Computed values

compound & space group & case & method & remark & result \\
\hline
single Y atom on freestanding 1H-MoTe2 monolayer with one Te vacancy in the top Te layer & - & adsorbed from below & r2SCAN+rVV10 & this method missed its lab check & height relative to the layer mid-plane (negative below) -3.67 Å \\
LaF3(0001) surface & - & ligand transfer F* + AlCl(CH3)2 → Cl* + AlF(CH3)2, which hands Cl to a top La atom (originally bonded to 9 F; already with 2 Cl in place of as many F), A = 1.33 nm² per surface cell & ωB97M-V//r2SCAN+rVV10 & not checked against measurements & energy of the deepest well located, relative to the separated reactants -2.49 eV; energy of the separated products relative to the most strongly bound state found 2.09 eV \\
reaction in which H2O2 oxidizes the Si-Si bond of the silicon model cluster SiH2(SiH3)-SiH3 in water & - & extra explicit H2O: 4, etchant: 1 mol/L, reaction type: multistep oxidation & DLPNO-CCSD(T)/CBS//B3LYP-D4 plus ωB97M-V/SMD solvation & this method missed its lab check; in ωB97M-V/SMD it lies below a neighboring minimum, so is no barrier from that side & Gibbs activation energy ΔG‡ of TS1 measured from the separate reactants (2 H transfers with formation of the Si-O bond, 25 °C) 108.0 kJ/mol \\
gaseous SiMe2(OiPr) & - & name: isopropoxodimethylsilicon & binary-encounter-Bethe (BEB) theory on Hartree-Fock orbitals with an ωB97M-V threshold & this method missed its lab check & maximum total electron ionization cross section σ_max 18.3 Å² \\
an extra W atom in amorphous Ni55W45 & - & relaxed from the largest voids, mean over sites & DFT-r2SCAN & a learned potential made the glass & Bader charge of W at the transition state of the easiest hop 0.28 e; Bader volume of W at the saddle point of the lowest-barrier hop 15.2 Å^3; magnetic moment on W at the transition state for the lowest-energy-barrier hop 0 μB; shortest interatomic distance to W at the saddle point of the minimum-barrier jump 2.40 Å \\
monoclinic hafnia & - & pair made of H in an interstitial position and Hf-site Ba, energetically preferred configuration in each charge state & DFT-HSE06 & not checked against measurements & Fermi level above EV at which the stable charge state changes between -1 and -3, for a hydrostatic volume change of -1.5% 4.408 eV; Fermi level above EV at which the stable charge state changes between -1 and -3, for a hydrostatic volume change of +1.5% 4.372 eV; (-1/-3) charge transition level above the VBM at +2% biaxial strain in the (001) plane 4.421 eV; (-1/-3) charge transition level above the VBM at +1% strain under uniaxial stress along [100] 4.363 eV \\
organosilicate glass (SiCOH) with CH3/Si = 1 (Si22C22O33H66 model) & - & reaction Si-CH3 + HBr → Si-Br + CH4 of one molecule with one Si-CH3 bond, one site picked for a low-lying TS, d(Si–C) = 1.85 Å, attacked Si bound to 2 O + 2 C, leaving C to 3 H + 1 Si, ∠Si–C–X = 111°, 111°, 113° & transition-state theory on r2SCAN+rVV10 & not checked against measurements; the glass is a bond-switching model; may be several orders of magnitude too high; no tunnelling or back reaction & log10(k/s⁻¹) at 25 °C, with the molecule already next to the bond -10.6; log10 of the reaction rate per bond in s⁻¹ at 25 °C, in equilibrium with the gas at 1 bar -12.8 \\
perovskite SrTiO3 with 4 Na for Sr and 4 Nb for Ti in 8 formula units & - & one quasi-random cell, stress-free, space group P1 & r2SCAN+rVV10 & not checked against measurements & relative contribution of O orbitals to the VB edge 0.98; Nb weight at the conduction band minimum (CBM) 0.63; Ti weight at the conduction band minimum (CBM) 0.28; O weight at the conduction band minimum (CBM) 0.08 \\
CH3O adsorbed at Ru(10-15) with 1.2 nm⁻² of pre-adsorbed chd & - & 1.69 nm² cell, chd: 1,3-cyclohexadiene & rev-vdW-DF2 & this method missed its lab check on clean surfaces & formation energy relative to CH4(g), H2O(g) and H2(g) 0.10 eV \\
In-site vacancy near the interface of Al2O3 atop In-terminated InP(001) & - & 3.5 Å into the InP from interface 1, the upper cation-terminated (001) face of InP against Al2O3, site bonded to 4 P & HISS & one site in one model; one charge is only metastable; the defect moves or rebonds away from this site; includes a wider rearrangement of the stack; the same calculation in HSE06 missed its lab check & 0/-1 trap level above the InP valence band edge 1.72 eV \\
reaction Ru(acac)(CO)2* → Ru(acac)(CO)* + CO* on Al/Ru-terminated RuAl(110) & - & acac: acetylacetonate & harmonic transition-state theory on rev-vdW-DF2 & this method missed its lab check on barriers & 200 °C forward rate constant, log10(k/s⁻¹) 6.6; 300 °C forward rate constant, log10(k/s⁻¹) 7.5; 400 °C forward rate constant, log10(k/s⁻¹) 8.2; log10 of the reverse rate constant in s⁻¹ at 300 °C, per site at unit coverages 4.7 \\
monoclinic ZrO2 & P21/c & Cr on Zr's site, charge 0, spin 1, about C1 symmetry, nucleus: O with 1 Cr at 1.88 Å and 2 Zr at 2.08 Å, 1.88 Å from the atom with the most spin & r2SCAN on HSE06 geometries & - & ¹⁷O quadrupole coupling constant -3.23 MHz; atomic spin population (Voronoi partitioning) 0.035 electrons \\
hydroxylated α-cristobalite SiO2(101) (single silanols, 4.9 OH/nm²) & - & reaction O-SiCl3* + OH → O-SiCl2(OH)* + Cl (ligand's substitution by a radical; following O-H* + SiCl4 → O-SiCl3* + HCl; the grafted Si is bonded to one O of the surface), lateral cell size 1.63 nm² & r2SCAN+rVV10 & not checked against measurements & energy change on reactant adsorption (adsorbed minus separated) -0.15 eV; energy of the separated products relative to the separated reactants -0.89 eV; E_rxn at the preferred site among those considered (non-interacting reactants to non-interacting products) -1.17 eV; ΔE (separated reactants → adsorbed products, before desorption) -1.30 eV; volatile by-product desorption energy 0.40 eV \\
amorphous oxide with a metal composition of In:Ga:Zn = 1:2:1 & - & Ga atom (with a share of the trapped electrons; neighbours O at 1.92, 1.92 and 1.99 Å; nearest metal In at 2.72 Å; 2.61 Å from the defect) at interstitial H (charge -1; as a hydroxyl; nearest metals Ga at 2.3 Å, Ga at 2.4 Å, In at 2.5 Å, Ga at 2.6 Å and In at 2.9 Å) & LAK on r2SCAN geometries & such values missed their lab check; a learned potential made the glass; metals trap two of the electrons, and in HSE06 such forms are almost never as stable as charge +1; includes a lasting rearrangement of the glass & gallium-71 quadrupolar coupling C_Q 24.6 MHz; ηQ 0.69 \\
amorphous Si3N4 with 4.3 NH2 and 4.3 NH per nm² & - & etch step (*N)3Si(NH2) + HF(g) + NH3(g) → (*N)3SiF + NH3(g) + NH3(g) (HF replacing NH2, with NH3 as the proton's relay), at the Si that starts bonded to N at 1.73, N at 1.73, N at 1.79 and N at 1.79 Å, whose 1.73 Å bond breaks, 1.16 nm² cell & r2SCAN+rVV10 & this method missed its lab check on barriers; its edge-sharing tetrahedra may be unusually reactive; one patch of a glass that a learned potential made; one site of one small amorphous model; the surface is metastable, as it has a lower form & transition-state energy relative to the separated reactants -0.41 eV; reverse barrier from the adsorbed products 1.33 eV \\
HfN & Fm-3m & free-standing 0.43 nm diameter [110] nanowire, 4 atoms per repeat, as Hf2N2, in a competing nonmagnetic state & PBEsol on rescaled r2SCAN geometries & not checked against measurements; another spin state competes & G_ball/A (300 K, transport along the wire) 2.15 ×10¹⁵ S/m² \\